First-principles data

Si-Si bond cleavage in SiH$_2$(NH$_2$)-SiH$_3$ by HF in aqueous solution (Si-rich SiN_x cluster model), 3 further explicit waters, etchant at 1 mol/L, associative path by ωB97M-V/SMD//B3LYP-D4 (remark: this method missed its lab check; probably overstates the barrier, as another protonated group would leave first) → gas-phase electronic energy term in the Gibbs free energy barrier ΔG‡ at 25 °C 121.9 kJ/mol, solvation part of ΔG$_{act}$ (continuum model, T = 25 °C) -39.8 kJ/mol, contribution of the zero-point energy change to the free energy of activation at 25 °C -2.0 kJ/mol, thermal enthalpy term in the activation free energy at 25 °C -4.5 kJ/mol, −TΔS‡ at 25 °C 9.1 kJ/mol